Calculated properties

| crystal | symmetry | case | theory | remark | result |
|---|---|---|---|---|---|
| WVS3Se | P3m1 | - | DFT (r2SCAN) | - | N(E) within ~0.2 eV of E_F 0.096 states/eV per atom; spin polarization near the Fermi level -51.31 %; largest single-site spin moment (m_max) 0.986 μB |
| Ta4OsFe2Ir | R-3m | - | DFT (r2SCAN) | - | N(E) within ~0.2 eV of E_F 0.619 states/eV per atom; spin polarization near the Fermi level 37.42 %; largest single-site spin moment (m_max) 2.136 μB |
| MnP-type platinum monogermanide | Pnma, orthorhombic | - | r²SCAN+rVV10 | - | N(E) within ~0.2 eV of E_F 0.246 states/eV per atom |
| L12 Fe₃Pd | - | - | DFT (PBE) | - | N(E) within ~0.2 eV of E_F 1.147 states/eV per atom; avg. Fermi velocity v_F 3.033 10⁵ m/s; spin polarization near the Fermi level -73.33 %; largest single-site spin moment (m_max) 2.729 μB |
| Co2AlBi | P21 | +1% uniaxial strain along [010], other dimensions held | DFT (PBE) | doubtful | N(E) within ~0.2 eV of E_F 0.615 states/eV per atom |
| TiTaPtZn intermetallic | P4mm, tetragonal | - | DFT (r2SCAN) | - | N(E) within ~0.2 eV of E_F 0.888 states/eV per atom; avg. Fermi velocity v_F 3.815 10⁵ m/s |
| ordered Mg₀.₅Zn₀.₅S | P4/mmm, tetragonal | - | optB88-vdW | doubtful | N(E) within ~0.2 eV of E_F 0.048 states/eV per atom |
| PdNi intermetallic | R3̄m, rhombohedral | - | DFT (PBEsol) | - | N(E) within ~0.2 eV of E_F 1.532 states/eV per atom; avg. Fermi velocity v_F 2.982 10⁵ m/s; spin polarization near the Fermi level -74.08 %; largest single-site spin moment (m_max) 0.790 μB |